{"compound": "RhNi5Cu6", "space_group": "P2/m", "system": "(001) surface, 6.1 Å film", "method": "r2SCAN meta-GGA", "net magnetic moment [μB/atom]": 0.36}
{"compound": "La2PdCuGe2", "space_group": "P-6m2, hexagonal", "system": "neutral Va_{Ge} defect (next to 3 Pd), 24-atom cell", "method": "optB88-vdW", "remark": "doubtful: the cell's symmetry or starting geometry may have kept it from a lower structure", "density of states within about 0.4 eV of the Fermi level [states/eV per atom]": 0.558}
{"compound": "IrBi2O6", "space_group": "Pc, monoclinic", "method": "HSE06 hybrid DFT", "density of states within about 0.4 eV of the Fermi level [states/eV per atom]": 0.301}
{"compound": "TaCoP", "space_group": "Pnma, orthorhombic", "method": "r2SCAN meta-GGA", "lattice constant a [Å]": 6.082, "lattice constant b [Å]": 3.568, "lattice constant c [Å]": 6.902, "density [g/cm³]": 12.01, "mean distance to the nearest neighbour [Å]": 2.338, "mean distance from Ta to its 13 nearest neighbours [Å]": 2.735}
{"compound": "LaYGa2", "space_group": "P4/mmm, tetragonal", "system": "(110)-oriented surface, 10.2 Å film", "method": "GGA-PBEsol", "density of states within about 0.2 eV of the Fermi level [states/eV per atom]": 0.676}
{"compound": "NaLi2LaP2", "space_group": "P-3m1, trigonal", "system": "(11-20)-oriented surface, 4.3 Å film", "method": "HSE12", "ionization energy [eV]": 4.15}
{"compound": "ZrRhAs", "space_group": "Pnma", "system": "(010) surface, 3.9 Å film", "method": "WC", "density of states within about 0.2 eV of the Fermi level [states/eV per atom]": 0.754}
{"compound": "MgZrSc5Sn", "space_group": "Amm2", "method": "r2SCAN meta-GGA", "mean distance from Sc to its 12 nearest neighbours [Å]": 3.205}
{"compound": "Y3Al", "space_group": "Pm-3m, cubic", "method": "HSE12s", "calculated band gap [eV]": 0.00}
{"compound": "KV2Br2Cl4", "space_group": "C2", "method": "DFT-LDA", "density of states within about 0.4 eV of the Fermi level [states/eV per atom]": 0.690, "spin polarisation near the Fermi level [%]": 100, "largest spin moment on one atom [μB]": 2.334}
{"compound": "RhPd4Pt4", "space_group": "Cm, monoclinic", "method": "r2SCAN meta-GGA", "volume [Å³/atom]": 14.9}
{"compound": "SnAsSe3", "space_group": "P63mc", "system": "sheet, 1 layer", "method": "r2SCAN meta-GGA", "remark": "doubtful: it includes the strain energy of another functional's geometry", "formation energy [eV/atom]": -0.20}
{"compound": "In7GaAs7Sb", "space_group": "Cm, monoclinic", "system": "neutral In_{As} defect (site 5 of 5), 32-atom cell, from the pure elements", "method": "r2SCAN+D3(BJ)-ATM", "remark": "doubtful: it includes the strain energy of another functional's geometry", "formation energy [eV]": 2.17}
{"compound": "MgRu2Al3", "system": "(110) slab, about 9 Å thick (on the ordered crystal's own axes), with Ga for the outermost Al", "method": "GGA-PBEsol", "density of states within about 0.2 eV of the Fermi level [states/eV per atom]": 0.508}
{"compound": "MgCd2Cl6", "system": "2D form", "method": "DFT-LDA", "calculated widest gap near the Fermi level [eV]": 3.921, "calculated gap between filled and empty levels [eV]": 3.921}
{"compound": "V4MnMo3", "space_group": "Im-3m, cubic", "method": "rMS-RPBEl", "density of states within about 0.4 eV of the Fermi level [states/eV per atom]": 0.687}
{"compound": "Ca2MgO3", "space_group": "Immm, orthorhombic", "system": "(100)-oriented surface, 9.7 Å film", "method": "HSE06 hybrid DFT", "surface energy [J/m2]": 1.67}
{"compound": "CaZnAsCl", "space_group": "R-3m, rhombohedral", "system": "2D form, 2 layers", "method": "HSE06+D3", "remark": "doubtful: the cell may not be fully relaxed", "height between the outermost atoms [Å]": 22.37, "mean spacing of the layers [Å]": 12.59}
{"compound": "NiSiP2", "space_group": "P-4m2, tetragonal", "system": "neutral P_{Ni} defect, 32-atom cell, from the pure elements", "method": "optB86b-vdW", "remark": "doubtful: it includes the strain energy of another functional's geometry", "formation energy [eV]": 1.00}
{"compound": "MoAl5", "space_group": "C2/c, monoclinic", "system": "Co_{Al} defect (next to 9 Al and 3 Mo), 1 in 30", "method": "r2SCAN meta-GGA", "substitution energy [eV]": 0.23}
{"compound": "CsSnFBr2", "space_group": "P-1", "system": "neutral Br interstitial, 30-atom cell", "method": "r2SCAN+rVV10", "net spin moment of the cell [μB]": 1, "largest spin moment on one atom [μB]": 0.141}
{"compound": "Sr3PdP4", "space_group": "Immm, orthorhombic", "system": "(010)-oriented surface, 13.6 Å film", "method": "HISS", "calculated band gap [eV]": 0.00}
{"compound": "Sr8AuAs5", "space_group": "I-4", "system": "neutral Sr vacancy (site 1 of 2), 28-atom cell", "method": "RS-DDH", "calculated widest gap near the Fermi level [eV]": 0.778, "calculated gap between filled and empty levels [eV]": 0.292, "net spin moment of the cell [μB]": 2, "largest spin moment on one atom [μB]": 0.445}
{"compound": "HfFePdAl", "space_group": "I-4m2, tetragonal", "system": "neutral Va_{Pd} defect, 32-atom cell", "method": "r2SCAN meta-GGA", "density of states within about 0.4 eV of the Fermi level [states/eV per atom]": 0.659}